Simulation summary

Q: What does r²SCAN+rVV10 give for one C atom on free-standing graphene with a divacancy whose 4 rim atoms are replaced by N and O in turn (at the TS for diffusion through the layer) (remark: changing places with one of the sheet's atoms may be far easier)?
A: The distance from the midplane of the sheet is 0.00 Å, the atoms-in-molecules (Bader) charge of the carbon atom is 0.99 e, the local magnetic moment of C (PAW sphere) is 0.00 μB, the d_min(guest C–sheet N) is 1.32 Å, the d_min(guest C–sheet O) is 1.49 Å and the maximum displacement d_max of any atom in the sheet is 0.14 Å.

Q: What does r²SCAN+rVV10 give for one V atom on a free-standing trigonal-prismatic (1H) MoSe2 monolayer with two adjacent Se top-bottom pairs missing (transition-state structure for through-plane migration across the sheet)?
A: The distance from the sheet's mid-plane is 1.66 Å, the electrons lost by V according to Bader charge analysis is 0.95 e, the site-projected moment of V (Hirshfeld scheme) is 1.72 μB, the total spin moment of the cell is 1 μB, the distance of closest approach between V and Mo atoms is 2.41 Å and the distance of closest approach between V and Se atoms is 2.55 Å.

Q: What does r²SCAN+rVV10 give for isolated Au atom on free-standing monolayer 1H-MoS2 stretched biaxially by 6%, with two closest-spaced S vacancies on opposite faces (transition-state structure for through-plane migration across the sheet)?
A: The distance from the sheet's mid-plane is 1.44 Å, the electrons lost by Au according to Bader charge analysis is -0.47 e, the site-projected moment of Au (Hirshfeld scheme) is 0.06 μB, the total spin moment of the cell is 1 μB, the distance of closest approach between Au and Mo atoms is 2.67 Å and the ΔE_def(sheet) is 0.41 eV.

Task: estimate the r²SCAN+rVV10 result for one H atom on free-standing graphene with a six-atom hole (one ring) whose 6 rim atoms each carry one H (at the landing position).
Answer: distance from the midplane of the sheet 0.87 Å, atoms-in-molecules (Bader) charge of the hydrogen atom 0.03 e, local magnetic moment of H (PAW sphere) 0.02 μB, d_min(guest H–sheet C) 1.10 Å, maximum displacement d_max of any atom in the sheet 0.90 Å and M_tot (spin) 1 μB